Simulation summary

HSE06 gives the (0001) AgCu₈ surface in R3̄, no. 148 (12.5 Å thick film) a work function of 4.5 eV. r²SCAN+D3(BJ)-ATM gives the (101̄0) ScAuSn surface in P6₃mc, no. 186 (7.8 Å thick film) a work function of 4.5 eV. PBEsol gives the (100) Au₂Ag surface in Pnma, no. 62 (8.7 Å thick film) (remark: doubtful: the k-mesh, or the interpolation on it, may be too coarse) a work function of 4.8 eV. HSE06 predicts that a neutral Ca vacancy in a sheet of CaO4Cl2 (28-atom cell) has a work function of 5.1 eV. PBEsol gives the (110) Ti₃ZnAl₂ surface in P4/mmm, no. 123 (7.9 Å thick film) a work function of 4.0 eV. r2SCAN predicts that a (001)-oriented film of WAl (around 11 angstroms thick, outermost aluminum swapped out for gallium) has a work function of 3.9 eV. HSE06 gives the (11-20) surface of Sc4Pd2NiZn in R-3m (11.5 Å film) a work function of 3.5 eV. HISS predicts that the (110) Ca₃CuN₂O surface in P4/mmm, no. 123 (4.9 Å thick film) has a work function of 3.7 eV. HSE06 gives a (0001)-oriented film of Cu₂Sn₃ (around 13 angstroms thick, outermost tin swapped out for aluminum) a work function of 4.1 eV. r2SCAN gives the (100) surface of Hf2Al in I4/mcm (6.8 Å film) a work function of 3.4 eV. HSE06 predicts that the (001) YCoAl₂ surface in Cmcm, no. 63 (7.0 Å thick film) has a work function of 3.9 eV. r2SCAN gives the (100) Pt₃Pd₇ surface in C2/m, no. 12 (6.9 Å thick film) a work function of 4.8 eV.